rVV10 run on Ti2TaS5Se (space group P3m1), at p = 6 GPa finished: volume = 18.1 Å³/atom
PBEsol run on Ge7Si (space group P-43m) finished: formation energy = 0.00 eV/atom
r2SCAN run on magnesium zinc sulfide MgZn2S3 (space group I-4m2), sheared by +1.5% between the [001] and [110] axes finished: energy relative to the unstrained cell = 0.581 meV/atom, shear stress = 0.608 GPa
HSE06+BSE run on YScO4 (space group Cm), -1% biaxial strain in the (010) plane finished: binding energy of the lowest direct exciton = 1.198 eV, energy of the lowest bright exciton = 4.344 eV, refractive index at 589 nm with excitons = 2.125